Calculated properties

glassy GeSe2, one Xe atom, at one cell's bottleneck, in a ring of 10 Ge and 10 Se atoms, centred 2.48 Å from the nearest atom of the undisturbed glass, closest contact Xe to Se 3.20 Å by PBE0-D3(BJ) on r2SCAN+rVV10 geometries (remark: not checked against measurements; a learned potential made the glass; the top is approximate, as no saddle converged) => barrier to permeation (highest point of the easiest path through the glass, relative to the free gas) 0.75 eV, barrier to diffusion (highest point of the easiest path through the glass, relative to the lowest site) 1.03 eV
TiBr2Cl2 + HCl → TiBrCl3 + HBr (gas-phase protonolysis) by ωB97M-V//ωB97X-D3(BJ) (remark: this method missed its lab check on transition metals' reaction enthalpies) => reaction enthalpy at 298 K -1.3 kJ/mol, Gibbs energy of reaction at 100 °C and 1 bar -1.1 kJ/mol, Gibbs energy of reaction at 200 °C and 1 bar -1.3 kJ/mol, Gibbs energy of reaction at 300 °C and 1 bar -1.5 kJ/mol, Gibbs energy of reaction at 400 °C and 1 bar -1.7 kJ/mol
a-InZnO (In:Zn = 1:2), In atom (bonded to 6 O; 2.71 Å from the defect) at interstitial H (charge +1; as a hydroxyl; nearest metals In at 2.5 Å, In at 2.5 Å, In at 2.6 Å, In at 2.7 Å and In at 3.5 Å) by HSE06 on r2SCAN geometries (remark: such values missed their lab check, which had only other elements; a learned potential made the glass; includes a lasting rearrangement of the glass; the sign means little, as η is near 1) => quadrupole coupling C_Q of ¹¹⁵In 159 MHz
the aqueous cleavage of the Ge-Ge bond of Ge(GeH3)(OH)2-GeH3 (a cluster model of germanium) by water, 2 further explicit waters, in pure water, direct path with no adduct by ωB97M-V/C-PCM//B3LYP-D4 (remark: this method missed its lab check; the change with temperature is unreliable; ωB97M-V's barriers for Ge and SiGe are far above those from measured etch rates) => log10 of the Eyring rate per bond in s⁻¹ (80 °C, in pure water) -10.8, log10 of the Eyring rate per bond in s⁻¹ (160 °C, in pure water) -8.1
a-InZnO (In:Zn = 2:1), O atom (bonded to 2 In and 1 Zn; to 3 In and 1 Zn without the defect; 2.86 Å from the defect) at interstitial H (charge -1; as H on metal; nearest metals In at 1.8 Å, In at 1.9 Å, Zn at 2.9 Å, In at 3.0 Å and In at 3.2 Å) by LAK on r2SCAN geometries (remark: such values missed their lab check; a learned potential made the glass; usually not the lowest form at this charge) => quadrupole coupling C_Q of ¹⁷O 3.44 MHz
rupture of the Si–N linkage of Si(NH2)(OH)2–N(SiH3)2 (a molecular model of silicon nitride) by HF and H3O⁺ acting together in water, 3 more waters included explicitly, 1 mol dm⁻³ etchant with its components already associated, proceeds associatively by PBE0-D3(BJ)/SMD//B3LYP-D4 (remark: this method missed its lab check) => Gibbs energy of the reactant complex relative to the separated reactants (25 °C) -24.7 kJ/mol
alpha-quartz SiO2 in P3_221, No. 154, Zr–Hf defect pair (Zr_Si–Hf_Si), lowest formation energy configuration for each q by DD-r2SCAN (remark: the pair may not be bound; not checked against measurements) => transition level above valence band (+1/0) 2.57 eV
Nb_W+Cl_S complex, two substituents on neighbouring sites, in isolated free-standing monolayer 2H-WS2 by hybrid DFT (HSE06) (remark: a lower bound, as the guest's own compounds aren't counted; not checked against measurements) => formation energy when neutral (W-rich, with Nb from bcc Nb and Cl from Cl2 gas) -2.29 eV, formation energy when neutral (S-rich, with Nb from bcc Nb and Cl from Cl2 gas) -3.66 eV
Nb-substituted W(100) (one host atom replaced in the top layer) by r2SCAN+rVV10 on rescaled rev-vdW-DF2 geometries (remark: the same calculation in rev-vdW-DF2 missed its lab check on pure metals) => substitution energy (Nb taken from solid Nb, W returned to solid W) -1.00 eV, segregation energy (from the like site 4.6 Å deep, negative if this site is favored) -0.81 eV
gaseous GaBr3(OMe2), name: tribromo(dimethyl ether)gallium by G0W0@ωB97X-D3(BJ)//ωB97X-D3(BJ) => binding energy of occupied level 1 (counted from the highest, with levels of like energy grouped) 10.3 eV
In on the As site near the interface of HfO2 on In-terminated InAs(001), IF 1, upper cation-terminated (001) InAs face against HfO2, depth 8.2 Å in InAs, NN: 4 In by hybrid DFT (HSE06) (remark: one site in one model) => net spin moment (charge state -2) 0.00 μB, length of the In atom's shortest bond, to In (charge state -2) 2.665 Å, intrinsic atomic orbital (IAO) charge of the In atom (charge state -2) -0.40 e
H3O⁺-assisted hydrolysis of the Hf–N bond of HfF3-NH2 (a model cluster for the oxidized hafnium nitride surface) in water, hydrolysis in 1 M etchant with 3 extra explicit solvent waters by ωB97M-V/SMD//B3LYP-D4 (remark: this method missed its lab check; includes the metal's uptake of water; the metal may hold too few waters) => electronic energy of the reactant complex relative to the separated reactants -253.5 kJ/mol, electronic energy of the transition state relative to the separated reactants (Hf-N breaks and H transfer) -205.0 kJ/mol, electronic energy of the product complex relative to the separated reactants -254.2 kJ/mol
SiCH3 adsorbed on C-precovered (9.8 nm⁻²) Si-terminated NbSi2(10-12), surface cell area 1.53 nm² by rev-vdW-DF2 (remark: this method missed its lab check on clean surfaces; the surface itself rearranges; the layer rearranges into a lower form than its reference; the search may have missed a lower arrangement of the layer; may include a further rebuilding of the surface; the layer is metastable) => formation energy (against CH4(g), SiH4(g) and H2(g)) 0.79 eV, change in adsorption energy from the clean surface (positive if weaker) 1.44 eV
amorphous In-Ga-Zn oxide (In:Ga:Zn = 3:2:1), O atom (bonded to 3 In and 1 Ga; 3.53 Å from the defect) at interstitial H (charge +1; as a hydroxyl; nearest metals Ga at 2.4 Å, Zn at 2.7 Å, In at 2.7 Å, Ga at 2.8 Å and In at 3.2 Å) by HSE06 on r2SCAN geometries (remark: such values missed their lab check; a learned potential made the glass) => quadrupole coupling C_Q of ¹⁷O 4.05 MHz
pristine (-111) facet of m-ZrO2, C atom (bonded to 3 H and Ga; one of 2 alike) of intact adsorbed GaMe3, coverage 0.75 × 10¹⁴ cm⁻² by r2SCAN on r2SCAN+rVV10 geometries => Bader charge of C (ground state) -0.46 e, Bader charge of C (with the core hole, counting its charge) -1.25 e, adsorbate's gain of Bader electrons with the core hole (which overstates the charge transfer) 0.15, range of the initial-state C 1s shifts over the like atoms (highest less lowest) 0.10 eV
the reaction COOH* → CO2* + H* on Rh(100) by harmonic transition-state theory on r2SCAN+rVV10//rev-vdW-DF2 (remark: the same calculation in rev-vdW-DF2 missed its lab check on barriers) => log10 of the forward rate constant in s⁻¹ (200 °C) 3.1, log10 of the forward rate constant in s⁻¹ (300 °C) 5.0, log10 of the forward rate constant in s⁻¹ (400 °C) 6.3, log10 of the backward rate constant in s⁻¹ (300 °C, per site at unit coverages) 3.7
GaAlSb2 in P-4m2, Mg on Al's site, an ordered alloy by r2SCAN+rVV10 => Bader charge of the Mg atom (defect charge -1) 1.54 e
pristine Cu(111), C atom (in C2H5N; bonded to 3 H and N) of the adsorbed product of the step NMe2* → MeN=CH2* + H* (earlier: NMe2 is adsorbed alone), coverage 1.14 × 10¹⁴ cm⁻² by r2SCAN+rVV10 (remark: the product may have lower forms) => bond length C-H 1.09 Å, bond length C-N 1.46 Å, height above the adsorbate-free surface's top heavy atom 2.9 Å
baddeleyite-type HfO2, Nb–N defect pair (Nb_Hf–N_O), lowest formation energy configuration for each q by DFT (r2SCAN) (remark: not checked against measurements) => relaxation volume (charge -1, Fermi level at the valence band top) 1.6 Å³, relaxation volume (charge -1, Fermi level at the conduction band bottom) 0.7 Å³
P diffusion along a Σ9 symmetric tilt grain boundary in bcc Mo with (114) boundary plane and [1-10] tilt axis by RPBE (remark: the same calculation in r2SCAN missed its lab check) => segregation energy from its most stable site in bulk Mo (negative if bound) -1.92 eV
Ge(110) slab with H atoms on the remaining surface sites, band of the Ge-H stretch of GeH bonded to three Ge (one mode per cell) beside the reacting site before the step SiH4(g) → SiH3* + H* (at two bonded surface atoms (bare Ge and bare Ge)), cell area 1.4 nm² by r2SCAN+rVV10 => mean length of the stretching bonds 1.550 Å, Cartesian force constant between the bond's two atoms (along the bond) 14.3 eV/Å²
amorphous As2Se3, one CH4 molecule, at one cell's bottleneck, centred 1.76 Å from the nearest atom of the undisturbed glass, closest contact H to As 2.49 Å, at the transition state by r2SCAN+rVV10 (remark: a learned potential made the glass; one of the path's saddles is unconfirmed, so the barrier may be too low; a lower path may be missing) => Bader charge of the molecule -0.02 e, longest bond length in the molecule 1.093 Å, largest displacement of an atom of the glass 1.54 Å, strain energy of the glass 0.90 eV
AlN (000-1) surface, H-covered, reaction GaCl3(g) + H* → GaCl2* + HCl(g) (exchange with a surface group; the molecule's Cl atom bonds to the surface group's H atom, and the rest of the molecule stays on the surface) at a surface N atom, H on three of every four top atoms, 1.00 nm² cell by r2SCAN+rVV10 (remark: not checked against measurements) => reaction energy (from the separated reactants to the separated products) -0.29 eV
gas-phase dissociation MgCp(CF3) → MgCp + CF3 by ωB97M-V//ωB97X-D3(BJ) (remark: not checked against measurements) => bond dissociation energy at 0 K 3.14 eV